Calculated properties

Rb₆IF₁₂ (No. 148) was studied in HSE, where its largest magnitude of the magnetisation integrated over one F-centred atomic sphere equals 0.17 μB.
Within HSE, Rb₂TlFeF₆ (No. 14) is found to have a largest magnitude of the magnetisation integrated over one Fe-centred atomic sphere of 4.12 μB.